Computed values

[HSE06 hybrid DFT] interstitial H near the interface of SiO2 on relaxed Si0.25Ge0.75(001), 5.7 Å into the amorphous SiO2 from interface 2, bonded to 1 O at charge +1, bonded to 1 Si at charge -1 (remark: one site in one model): net spin moment, q = +1 = 0.00 μ_B, shortest bond length of the H atom, to O, charge state +1 = 0.993 Å, IAO charge of the H atom, charge state +1 = 0.42 e
[HSE06 hybrid DFT] Si dangling-bond site backed by three C and substituted with P, near the Al2O3/4H-SiC(0001) interface, 0.9 Å into the 4H-SiC from interface 1, the Si face, (0001), of 4H-SiC against Al2O3 (remark: one site in one model): net spin moment, q = -1 = 1 μ_B, shortest bond length of the P atom, to C, charge state -1 = 1.870 Å, IAO charge of the P atom, charge state -1 = 0.41 e, maximum Hirshfeld spin moment on a single atom (P), charge state -1 = 0.31 μ_B
[HSE06 hybrid DFT] Si dangling bond with three O back-bonds plus an added Br atom near the interface between SiO2 and Si(110), 4.3 Å into the amorphous SiO2 from interface 2 (remark: one site in one model): net spin moment, q = 0 = 0.00 μ_B, shortest bond length of the Br atom, to Si, charge state 0 = 2.156 Å, IAO charge of the Br atom, charge state 0 = -0.20 e
[HSE06 hybrid DFT] Si on Hf's site near the interface of monoclinic HfO2(001) on amorphous SiO2, 0.4 Å into the monoclinic HfO2 from interface 2, at a site bonded to 7 O (remark: one site in one model): net spin moment, q = +2 = 0.00 μ_B, shortest bond length of the Si atom, to O, charge state +2 = 1.596 Å, IAO charge of the Si atom, charge state +2 = 1.78 e
[HSE06 hybrid DFT] O_i near the Al2O3/GaN(0001) interface, 0.0 Å into the GaN from interface 2, the N face, (000-1), of GaN against Al2O3, bonded to 3 Ga at charge +2, bonded to 3 Al at charge -2 (remark: one site in one model; the defect moves or rebonds away from this site; its depth differs with its charge): net spin moment, q = +2 = 2 μ_B, shortest bond length of the O atom, to Ga, charge state +2 = 1.914 Å, IAO charge of the O atom, charge state +2 = -0.73 e, maximum Hirshfeld spin moment on a single atom (N), charge state +2 = 0.74 μ_B
[HSE06 hybrid DFT] Al vacancy close to the Al0.25Ga0.75N(0001)/Al2O3 interface, 6.0 Å into the Al0.25Ga0.75N from interface 1, the Ga face, (0001), of Al0.25Ga0.75N against Al2O3, at a site bonded to 4 N (remark: one site in one model; the defect moves or rebonds away from this site): net spin moment, q = +4 = 1 μ_B, shortest distance between N atoms on opposite sides of the vacancy, charge state +4 = 1.27 Å, maximum Hirshfeld spin moment on a single atom (N), charge state +4 = 0.75 μ_B
[HSE06 hybrid DFT] (V_O + 2H) defect near the interface of HfO2 with the Si(001) substrate, 6.5 Å into the amorphous HfO2 from interface 1, the upper (001) face of Si against HfO2 (remark: one site in one model; the passivant doesn't stay bonded at the defect; its depth differs with its charge): net spin moment, q = +3 = 1 μ_B, maximum Hirshfeld spin moment on a single atom (Hf), charge state +3 = 0.26 μ_B
[RPBE-D3(0) on r²SCAN+rVV10 geometries] 1H-MoS2 monolayer (free-standing) with two nearest-possible S vacancies on opposite faces, plus one Cl atom, where it lands: total magnetic moment = 1 μ_B
[HSE06 hybrid DFT] a Si vacancy near the interface of SiO2 on Si0.75Ge0.25(110) strained to Si, 0.8 Å into the Si0.75Ge0.25 from interface 2, at a site bonded to 1 O + 3 Si (remark: one site in one model; its rebonding leaves an atom further out short of a bond): net spin moment, q = +2 = 0.00 μ_B, d_min(O-Si) across the vacancy, q = +2 = 1.65 Å